compound & space group & case & method & remark & result & experiment \\
\hline
Sb₂Te₃ & Pnma & - & PBE+D3(BJ) & - & calculated largest energy gap near the Fermi level 0.265 eV; calculated energy gap between occupied and unoccupied states 0.265 eV & Sb2Te3 (tetradymite, R-3m): band gap 0.3 eV (298 K) \\
Mo₂CSi & Pmn2₁ & (100) face, 4.5 Å film & DFT-LDA & - & density of states within about 0.2 eV of the Fermi energy 0.632 states/eV per atom & - \\
Li₆LaYBi₄ & P2/m & neutral interstitial Li, 24-atom cell, from the pure elements & DFT-LDA & doubtful: it includes the strain energy of another functional's geometry & defect formation enthalpy ΔH_f 0.35 eV & - \\
Mg₂SnGeO₆ & R3 & - & GGA-PBE & - & calculated largest energy gap near the Fermi level 2.991 eV; calculated energy gap between occupied and unoccupied states 2.991 eV & - \\
TaNbV₂O₈ & P-1 & - & GGA-PBE & - & formation enthalpy -2.57 eV per atom & - \\
Ta3NbS7Se & P3m1 & Sb substituting for Se, 1 in 4 & optB88-vdW & doubtful: it includes the strain energy of another functional's geometry & substitutional energy 1.97 eV & - \\
LuYNi₂In & Amm2 & - & GGA-PBEsol & - & atomic volume 19.1 Å^3/atom & - \\
SiGe5N8 & Pm & Ce substituting for Ge (site 5 of 5), 1 in 10 & GGA-PBEsol & - & a 8.100 Å; unit-cell edge length b 3.103 Å; unit cell dimension c 8.036 Å; doped-site bond distance d_avg, averaged over the 4 nearest neighbours 2.145 Å; ΔV_atom/V_atom 4.854 % & - \\
MgCuAs & P4/nmm & neutral As monovacancy, 24-atom cell & GGA-PBEsol & - & density of states within about 0.4 eV of the Fermi energy 0.159 states/eV per atom & - \\
Ru₂PtCoAl₂ & P4mm & (110) face, 6.2 Å film & GGA-PBE & - & surface energy per unit area 1.91 J m-2 & - \\
Sr₄Zr₃SnO₁₂ & P4/m & - & GGA-PBE & - & largest normal-mode wavenumber at the simulation cell's Brillouin-zone center 771.4 cm⁻¹ & - \\
Hf3ZrTe5Se3 & Cm & - & r2SCAN+D3(BJ) & - & atomic volume 29.1 Å^3/atom & - \\
Fe₂PBr & P4mm & sheet, 1 layer & rev-vdW-DF2 & - & calculated energy band gap 0.00 eV & - \\
Sn₂Si₃CGe₄ & Imm2 & - & GGA-PBE & - & a 3.909 Å; unit-cell edge length b 3.973 Å; unit cell dimension c 28.34 Å & - \\
Ga₂SeS & R3m & - & MACE-MPA-0 (machine-learned potential) & doubtful: it includes the strain energy of another functional's geometry & formation enthalpy -0.61 eV per atom & - \\
SnPtSSe₃ & Pm & sheet, 1 layer & HSE & doubtful & valence band maximum below the vacuum level 5.94 eV & - \\
Cd₆S₃Te₂Se & P31m & - & Stillinger-Weber (force field) & - & atomic volume 28.1 Å^3/atom & - \\
Bi₂Sb₂S₃Te₂Se & Cm & sheet, 2 layers & RPBE+D3 & - & conduction-band effective mass 0.27 m_0 & - \\
C40 NbSi₂ & - & (0001) face, 8.8 Å film & GGA-PBEsol & - & density of states within about 0.2 eV of the Fermi energy 0.766 states/eV per atom & - \\
TiTaAlC & P-3m1 & Hf incorporated on the Ti sublattice, 1 in 8 & GGA-PBEsol & - & density of states within about 0.4 eV of the Fermi energy 0.322 states/eV per atom & - \\
Ga₃Al₂P₄As & Cm & (010) face, 7.8 Å film & MACE-MPA-0 (machine-learned potential) & - & surface energy per unit area 0.72 J m-2 & - \\
Hf₂ZrS₆ & C2/m & sheet, 1 layer & MACE-MPA-0+D3(BJ) (machine-learned potential) & - & formation enthalpy -1.58 eV per atom & - \\
HfZr₂Si₃N₈ & P1 & - & GGA-PBEsol & - & atomic volume 11.6 Å^3/atom & - \\
W₃Ag & Pm-3m & (111) face, 4.6 Å film & GGA-PBEsol & - & surface energy per unit area 2.56 J m-2 & - \\
Sr₄As₂O & I4/mmm & (100) face, 9.6 Å film & HSE06@PBE & - & EA 1.95 eV & - \\
stishovite (SiO₂) & - & Ag incorporated on the Si sublattice, 1 in 8 & GGA-PBEsol & - & substitutional energy 10.60 eV & - \\
WO₃ & Cmcm & vanadium incorporated on the W sublattice, 1 in 8 & GGA-PBE & doubtful: the cells may differ in a second way, such as a distortion that only some of them made, so their differences needn't come from the stated change & calculated largest energy gap near the Fermi level 1.463 eV; calculated energy gap between occupied and unoccupied states 0.000 eV & WO3 (P21/c): band gap 2.7 eV (n-type) \\
MoSi7C8 & R3m & Ga substituting for Si (site 5 of 7), 3.57% Ga & r²SCAN & - & a 3.097 Å; unit cell dimension c 61.86 Å; doped-site bond distance d_avg, averaged over the 4 nearest neighbours 1.999 Å; ΔV_atom/V_atom 0.522 % & - \\
TiCo₂Mn & Fm-3m & - & revPBE & doubtful & density of states within about 0.2 eV of the Fermi energy 0.445 states/eV per atom; spin polarisation of the electronic states near the Fermi level 52.87 % & - \\
Fe₂Co₂Ni & C2/m & - & vdW-DF-C09 & - & density of states within about 0.2 eV of the Fermi energy 0.964 states/eV per atom; spin polarisation of the electronic states near the Fermi level -61.26 %; max. atomic spin moment m_s 2.608 μ_B & - \\
AgTaS₃ & Cmcm & Re incorporated on the Ta sublattice, 1 in 6 & SevenNet-l3i5 (machine-learned potential) & - & substitutional energy 2.85 eV & - \\
Ga₄AsSb₃ & P3m1 & neutral As-on-Ga antisite defect (site 4 of 4), 32-atom cell & GGA-PBE & - & density of states within about 0.4 eV of the Fermi energy 0.097 states/eV per atom & - \\